Computed values

We ran GGA-PBEsol on HfSi3C4 in P3m1 (at 1.5 GPa) and found that its volume is 11.5 Å³ per atom.